First-principles data

Zn2SnO4 (P4122), K on Sn's site by DFT-r2SCAN (remark: this charge state isn't settled) => shortest K–O bond length, q = -2 2.35 Å, potassium displacement from the lattice site in the -2 charge state 0.22 Å, shortest K–O bond length, q = -3 2.41 Å, potassium displacement from the lattice site in the -3 charge state 0.17 Å
amorphous Ga-Zn mixed oxide with a molar Ga-to-Zn ratio of 1:5, O atom (bonded to 4 Zn; 2.57 Å from the defect) at an O vacancy holding two H (charge +2; as one H on metal and a hydroxyl; the missing O was bonded to 1 Ga and 3 Zn; nearest metals Ga at 1.7 Å, Zn at 2.1 Å, Zn at 2.1 Å, Zn at 2.3 Å and Zn at 3.4 Å) by LAK on r2SCAN geometries (remark: such values missed their lab check; a learned potential made the glass) => C_Q(¹⁷O) 2.64 MHz
an extra Rh atom in amorphous As2Se3, charge 0, mean over cells by r2SCAN+rVV10 on r2SCAN geometries (remark: not checked against measurements; a learned potential made the glass; a lower path may be missing; the guest binds to a flaw of the glass in some cells) => effective migration barrier over 10 Å, measured from the lowest site 1.90 eV
HfSiO4 (I41/amd), Co on Hf's site, net spin 4 μB at charge -1 and 3 μB at charge -2 by DD-r2SCAN => mass-weighted displacement ΔQ between charge states -1 and -2 2.29 amu^½ Å, largest shift in atomic position between the relaxed -1 and -2 charge states 0.17 Å
O vacancy capturing one H in amorphous In-Al-O (In:Al = 2:1), H attached to both Al (1.63 Å) and In (1.99 Å), 2.54 Å from the closest O, charge state q = -1 by DFT-r2SCAN (remark: a learned potential made the glass; this method's wavenumbers just missed their lab check) => top harmonic frequency among the H vibrations 1794 cm^-1, Bader charge of H -0.71 e
TiSi (Pnma), interstitial I, most stable site, I takes a site of Si and pushes that atom out, I next to 7 Ti and 4 Si, host Si displaced off the lattice sites by DFT-r2SCAN => lowest of the three local vibrational mode energies of I (host atoms fixed) 19 meV, ħω_2 of I in the frozen host (ω_1 ≤ ω_2 ≤ ω_3) 21 meV, vibrational quantum hν of I in a rigid host (stiffest of three modes) 22 meV
oxygen vacancy near the a-La2O3/a-SiO2 interface, 0.3 Å deep in the a-SiO2 layer measured from interface 1, bonded to 2 La and 1 Si by HISS (remark: one site in one model; shallow levels aren't counted) => equilibrium trap charge state with E_F at E_v of a-La2O3 2 e, equilibrium charge state at E_F = E_C in a-La2O3 0.00 e
hydroxylated α-cristobalite SiO2(101) (single silanols, 4.9 OH/nm²), band of the torsion of OH bonded to Si (mixed with the Si-O stretch of OH bonded to Hf and Si; one mode per cell) at the reacting site after the step O-HfCl2(OH)* + H2O → O-HfCl(OH)2* + HCl (earlier: HfCl4 binds at O-H and loses Cl as HCl, then H2O replaces the grafted group's Cl with OH, releasing HCl), supercell cross-section 1.6 nm² by rev-vdW-DF2 (remark: such values missed their lab check in r2SCAN+rVV10; the product may have lower forms) => harmonic frequency ω 836 cm^-1
NaCl-type AlN with magnesium substituting for 18.8% of the cations and charge-balancing vacancies at 6.25% of the nitrogen positions, stress-free, Al39Mg9N45 SQS supercell, one configuration by r2SCAN+rVV10 => unit-cell volume per cation site 17.30 Å^3
amorphous In-Ga mixed oxide with a molar In-to-Ga ratio of 2:1, O atom (neighbours Ga at 2.13 Å (which has 6 O), In at 2.14 Å (6 O), In at 2.18 Å (7 O), In at 2.23 Å (6 O)), pristine structure from quench run 2, 1 eV line broadening, absolute energy scale set by the measured peak of ZnO by r2SCAN with half a core hole (remark: such values missed their lab check; a learned potential made the glass) => oxygen K-edge XAS onset (0.25 Mb cross-section threshold) 531.54 eV, E_centroid (O K-edge XAS, 528–548 eV) 538.60 eV, photon energy of the 1st of 2 absorption maxima at the oxygen K edge 533.7 eV, position of the 2nd of 2 oxygen K-edge absorption peaks 540.6 eV
wurtzite gallium(III) nitride (P6_3mc), magnesium-for-gallium substitution paired with a magnesium-for-gallium substitution, charge -1, spin 1/2, about Cs symmetry, nucleus: Mg with 4 N at 2.01 to 2.10 Å, part of the defect, 2.1 Å from the atom with the most spin by PBEsol on HSE06 geometries => ²⁵Mg NQCC 7.49 MHz, Voronoi atomic spin population ρ 0.010 electrons
InGaZnO4 (IGZO) (P2/m), rhenium-for-gallium substitution, Ga and Zn ordered in rows, charge +1, spin 3/2, about C1 symmetry, nucleus: Ga with 5 O at 1.85 to 2.21 Å, 3.5 Å from the atom with the most spin by DFT-HSE06 => ⁶⁹Ga quadrupole coupling constant 13.6 MHz, η_EFG 0.50, Voronoi atomic spin population ρ 0.018 electrons, atomic s spin population ρ_s (PAW sphere) 0.011 electrons, PAW-sphere p spin population of the atom 0.010 electrons, d contribution to the site's PAW-sphere spin magnetisation 0.002 electrons